Computed values

scalar-relativistic PBE0 run on single gas-phase pair of neutral S and As atoms, lowest electronic state found, head-on collision, vs. center-of-mass energy (remark: not checked against measurements) finished: distance of closest approach (at 1 eV) = 1.594 Å, distance of closest approach (at 3 eV) = 1.540 Å, distance of closest approach (at 10 eV) = 1.417 Å, distance of closest approach (at 30 eV) = 1.235 Å, distance of closest approach (at 100 eV) = 0.969 Å, distance of closest approach (at 300 eV) = 0.722 Å
r2SCAN with HSE06 band edges + a polaron self-interaction correction run on ZnInGaO4 in R3m, Ca on In's site (remark: may be too deep; the host's gap may be too narrow; this method missed its lab check) finished: transition level above valence band (0/-1) = 0.65 eV, transition level below conduction band (0/-1) = 2.38 eV
scalar-relativistic LDA run on single gas-phase pair of neutral W and Au atoms, most stable electronic state found, E = 0 for the dissociated atoms (remark: not checked against measurements) finished: interaction energy (1 Å apart) = 307.6 eV
HSE06 on r2SCAN geometries run on interstitial Ga atom in organosilicate glass (SiCOH) with 25% CH2 bridges, q = +1, midgap Fermi level, mean over the most stable site in each supercell (remark: not checked against measurements; the glass is a bond-switching model) finished: solution energy (against a free Ga atom) = -1.26 eV
transition-state theory on PBE0-D3(BJ) run on gas-phase reaction Hf(NMe2)4 + H2S → Hf(NMe2)3(SH) + HNMe2 (remark: not checked against measurements; the reactants first form a complex; the barrier from the reactants' complex may be much higher) finished: log10 of the rate per molecule in s⁻¹ under 100 Pa of the co-reactant (200 °C) = 2.9, log10 of the rate per molecule in s⁻¹ under 100 Pa of the co-reactant (300 °C) = 2.8, log10 of the rate per molecule in s⁻¹ under 100 Pa of the co-reactant (400 °C) = 2.7
r2SCAN+rVV10//rev-vdW-DF2 run on cyclo[CCH2CH2CH(O)CHCH2CH2CH](ads) + O(ads) → cyclo[CCH(O)CH2CH2CCHCH2CH2](ads) + OH(ads) on Rh(211) (remark: the same calculation in rev-vdW-DF2 missed its lab check; the slab's lower magnetic state isn't used) finished: activation barrier from the separately adsorbed reactants = 1.42 eV
r2SCAN+rVV10 run on single Ga atom on freestanding 1H-MoS2 monolayer with two adjacent S column vacancies (four S atoms missing), relaxed adsorption geometry finished: Bader charge of Ga = 0.47 e, Hirshfeld moment of Ga = 0.01 μB, net spin moment = 1 μB, shortest Ga-Mo distance = 3.03 Å
DFT (LDA) run on layered Ruddlesden-Popper perovskite Sr2TiO4, single-domain I4/mmm phase at 0 K, (001) thin film with +1% in-plane biaxial strain, axes as in the undistorted RP cell, a ≤ b, strain held fixed (remark: the same calculation in r2SCAN+rVV10 missed its lab check) finished: permittivity between fields of ±1 MV/cm (normal to the film) = 17.6, polarization induced by 1 MV/cm (normal to the film) = 1.47 μC/cm², energy density stored at 1 MV/cm (normal to the film) = 0.72 J/cm³
r2SCAN-D4//ωB97X-D3(BJ) run on reaction AlCl2(NH3)(g) → AlCl(NH3)(g) + Cl(g) (remark: not checked against measurements) finished: bond dissociation energy at 0 K = 4.03 eV
DFT-r2SCAN run on wurtzite GaN in P63mc, interstitial W, net spin 2 μB at charge +2 and 1 μB at charge +1, in a metastable form at charge +1 (remark: such values missed their lab check) finished: relaxation energy (charge +2, from the geometry of charge +1) = 0.54 eV, Huang Rhys factor (charge +2, from the geometry of charge +1) = 17, effective phonon energy (charge +2, along the +2/+1 configuration coordinate) = 25 meV, effective phonon energy (charge +1, along the +2/+1 configuration coordinate) = 24 meV, emission width at 0 K (hole capture at charge +1) = 0.36 eV
scalar-relativistic r2SCAN run on single gas-phase pair of neutral Zn and Se atoms, most stable electronic state found, E = 0 for the dissociated atoms (remark: not checked against measurements) finished: interaction energy (2 Å apart) = -1.132 eV, interaction energy (2.2 Å apart) = -1.290 eV
DFT-HSE06 run on silicon, C_Si–Au_Si complex, charge 0, spin 1/2, about Cs symmetry, nucleus: Si with 4 Si at 2.35 to 2.38 Å, 5.86 Å from the atom with the most spin, mean of 2 alike finished: net spin on the atom (in its Voronoi cell) = 0.034 electrons, net s spin on the atom (in its PAW sphere) = 0.002 electrons, net p spin on the atom (in its PAW sphere) = 0.011 electrons, net d spin on the atom (in its PAW sphere) = 0.002 electrons
RPBE//r2SCAN+rVV10 run on clean W(110) surface, reaction MoO2(acac)2 → MoO2(acac)* + acac* (MoO2(acac)2 = bis(acetylacetonato)dioxomolybdenum), surface cell area 1.48 nm² (remark: r2SCAN+rVV10 missed its lab check on barriers; a higher saddle may lie on the way; other bonds change too; the adsorbed molecule has a nearly broken bond) finished: activation barrier (from the adsorbed state) = 0.48 eV
DFT-r2SCAN run on P at the Cu Σ3 (112)[1-10] symmetric tilt GB (fcc), solute in place of a boundary-plane Cu atom, 1 per 0.63 nm² (remark: this method missed its lab check) finished: segregation energy from a substitutional site in bulk Cu (negative if bound) = -0.23 eV
rev-vdW-DF2 run on the reaction CH3C(C)C(CH2)O* + O* → CH3C(C)C(CH)O* + OH* on Ru(0001) (remark: this method missed its lab check) finished: activation barrier from the separately adsorbed reactants = 1.89 eV
HSE06-D3(BJ)//r2SCAN+rVV10 run on low-cristobalite SiO2(101) with 4.9 F per nm², ligand transfer F* + SiCl4 → Cl* + SiFCl3, which hands Cl to a top Si atom (originally bonded to 3 O and 1 F), 1.63 nm² supercell (remark: not checked against measurements) finished: adsorption energy before reaction (negative if bound) = -0.42 eV, reaction energy (from the separated reactants to the separated products) = -0.02 eV, reaction energy (from the separated reactants to the adsorbed products, before desorption) = -0.46 eV, desorption energy of the gaseous product = 0.44 eV
PBEsol on r2SCAN geometries run on iridium in No. 225, coherent (111) twin boundary, ε_∥ = +2% (biaxial, in-plane, tension positive) (remark: not checked against measurements) finished: fault energy = 154 mJ/m²
ωB97M-V//r2SCAN+rVV10 run on H-terminated 4H-SiC(0001) with bilayer steps, reaction SiHCl(g) + H* → SiH2Cl* (insertion in a surface bond) at a surface C atom at a step's edge, 2.62 nm² supercell (remark: not checked against measurements) finished: activation barrier (from the adsorbed state) = 1.84 eV, transition-state energy (relative to the separated reactants) = 1.28 eV, reverse barrier = 3.12 eV
PBE0-D3(BJ)//ωB97X-D3(BJ) run on gas-phase ion-pair process e⁻ + Ti(OH)4 → Ti(OH)3⁺ + OH⁻ + e⁻ (remark: not checked against measurements) finished: thermochemical threshold energy at 0 K = 10.15 eV
ωB97M-V//ωB97X-D3(BJ) run on reaction MnOCl(g) → MnO(g) + Cl(g) (remark: not checked against measurements; spin-contaminated) finished: bond dissociation energy at 0 K = 3.87 eV
r2SCAN+rVV10 run on wurtzite Al0.75Sc0.25N with Hf on 12.5% of the cation sites and compensating vacancies on 4.17% of the cation sites, stress-free, one quasi-random Al28Sc12Hf6N48 cell finished: mean Bader charge of Al = 2.50 e, mean Bader charge of Hf = 2.36 e, mean Bader charge of Sc = 1.89 e, mean Bader charge of N = -2.22 e
r2SCAN+rVV10 run on MeSH adsorbed on hydroxylated monoclinic ZrO2(-111), with 4.5 bridging OH per nm², not dissociated, surface concentration 0.75E14 cm-2 (remark: not checked against measurements; at best metastable, as a reacted form is lower in r2SCAN+rVV10) finished: adsorption energy (negative if bound) = -0.88 eV
rev-vdW-DF2 run on reaction TiCp2* + H* → Ti(Cp)* + CpH* on N/Ti-terminated TiN(100) (remark: the saddle is only one stage's, and another may be higher; DFT didn't follow the whole path) finished: Ti-C distance in the transition state (breaking bond) = 2.31 Å, C-H distance in the transition state (forming bond) = 1.35 Å, magnitude of the transition state's imaginary frequency (rigid slab) = 1221 cm-1, net Bader charge on the adsorbate in the transition state = 0.19 e, zero-point correction to the forward barrier = -0.08 eV
PBE0-D3(BJ)//ωB97X-D3(BJ) run on gas-phase dissociation ZnF(acac) → ZnF + acac, acac: acetylacetonato (remark: not checked against measurements) finished: bond dissociation energy at 0 K = 3.98 eV